Simulation summary

At the r2SCAN+rVV10 level, the hafnium zirconium vanadium sulfide HfZr₂VS₈ (Amm2) (remark: doubtful: the average over energy may be far from the value at the Fermi level itself, and can even change the other way) shows a near-Fermi-level density of states (DOS, window half-width ≈ 0.4 eV) of 0.115 states/eV per atom.
At the DFT (LDA) level, the hafnium chromium antimonide HfCrSb₂ (P3̄m1) shows a near-Fermi-level density of states (DOS, window half-width ≈ 0.4 eV) of 0.599 states/eV per atom and a maximum local spin moment of 2.461 μB.